Calculated properties

- B1 HfN, under 10 GPa: r²SCAN near-Fermi-level density of states (DOS, window half-width ≈ 0.2 eV) 0.289 states/eV per atom, average Fermi velocity 11.32 10⁵ m/s
- tetragonal NbTiO4 [I-4m2], uniaxial strain ε = +0.75% along [100]: PBE near-Fermi-level density of states (DOS, window half-width ≈ 0.2 eV) 0.580 states/eV per atom, spin polarisation near the Fermi level 70.33 %, highest spin moment of any atom 0.352 μB, elastic strain energy 0.227 meV atom⁻¹, applied uniaxial stress (σ > 0 for tension) 0.840 GPa
- HfTaC2 [P4/mmm], at 20 GPa: r²SCAN near-Fermi-level density of states (DOS, window half-width ≈ 0.2 eV) 0.240 states/eV per atom
- orthorhombic MoTaN2 [Imm2]: r²SCAN near-Fermi-level density of states (DOS, window half-width ≈ 0.2 eV) 0.341 states/eV per atom, average Fermi velocity 5.028 10⁵ m/s
- monoclinic SnIn4Ni5 [Cm]: r²SCAN near-Fermi-level density of states (DOS, window half-width ≈ 0.2 eV) 0.639 states/eV per atom
- hexagonal TiGe [P63/mmc]: PW91 near-Fermi-level density of states (DOS, window half-width ≈ 0.2 eV) 0.262 states/eV per atom, average Fermi velocity 3.202 10⁵ m/s
- tetragonal AlFeLa2O6 [P4/mmm], under 6 GPa: TPSS near-Fermi-level density of states (DOS, window half-width ≈ 0.2 eV) 0.248 states/eV per atom, spin polarisation near the Fermi level -58.04 %
- tetragonal Si2As2O [I4/mmm]: r²SCAN near-Fermi-level density of states (DOS, window half-width ≈ 0.2 eV) 0.211 states/eV per atom
- infinite-layer CoCaO2 [P4/mmm], +2% uniaxial deformation along [100], cell otherwise fixed: PBE near-Fermi-level density of states (DOS, window half-width ≈ 0.2 eV) 0.766 states/eV per atom, average Fermi velocity 2.701 10⁵ m/s, spin polarisation near the Fermi level -76.41 %, highest spin moment of any atom 1.818 μB, elastic strain energy 3.160 meV atom⁻¹, applied uniaxial stress (σ > 0 for tension) 4.281 GPa
- orthorhombic HfNb2Si6 [C222]: PBE near-Fermi-level density of states (DOS, window half-width ≈ 0.2 eV) 0.227 states/eV per atom
- B2 AlCo [Pm-3m]: PBE near-Fermi-level density of states (DOS, window half-width ≈ 0.2 eV) 0.430 states/eV per atom, average Fermi velocity 2.836 10⁵ m/s, direction-averaged Drude plasma frequency 3.964 eV, orientationally averaged ρλ figure of merit 17.11 10⁻¹⁶ Ω m²
- CoNiGe2 [Pmm2]: PBE near-Fermi-level density of states (DOS, window half-width ≈ 0.2 eV) 0.469 states/eV per atom, average Fermi velocity 3.329 10⁵ m/s, spin polarisation near the Fermi level -45.88 %, highest spin moment of any atom 0.461 μB
- CoFe [Cmmm], +2.25% uniaxial strain along [001]: PBEsol near-Fermi-level density of states (DOS, window half-width ≈ 0.2 eV) 0.890 states/eV per atom, average Fermi velocity 3.570 10⁵ m/s, spin polarisation near the Fermi level -60.48 %, highest spin moment of any atom 2.560 μB, elastic strain energy 4.326 meV atom⁻¹, applied uniaxial stress (σ > 0 for tension) 6.039 GPa; vs measured: unstrained Fe0.5Co0.5 (B2, Pm-3m): ordered moment = 3 μB (for Fe, ordered alloy, approximate value, polarised neutron diffraction)
- B1 ScSe, +2.4% uniaxial deformation along [111], cell otherwise fixed: PBEsol near-Fermi-level density of states (DOS, window half-width ≈ 0.2 eV) 0.608 states/eV per atom, average Fermi velocity 6.475 10⁵ m/s, elastic strain energy 4.332 meV atom⁻¹, applied uniaxial stress (σ > 0 for tension) 2.833 GPa
- Cu3SbSe4 [R3m], at 1.5 GPa: PBE+D2 near-Fermi-level density of states (DOS, window half-width ≈ 0.2 eV) 0.570 states/eV per atom
- rhombohedral MoZrN2 [R-3m], under biaxial strain of +0.75% in the (0001) plane: PBEsol near-Fermi-level density of states (DOS, window half-width ≈ 0.2 eV) 0.551 states/eV per atom, elastic strain energy 1.557 meV atom⁻¹, ⟨σ_∥⟩ (tension positive) 3.045 GPa